Calculations on Y3ZnN in Cmcm with r2SCAN yield a density of states within about 0.4 eV of the Fermi level of 0.785 states/eV per atom. Calculations on Zr on the Ti site (next to 4 Co, 4 Mo and 6 Ti) in Ti4MoCo3 in P4/mmm (1 of 16 replaced) with HSE06 yield a density of states within about 0.4 eV of the Fermi level of 0.638 states/eV per atom.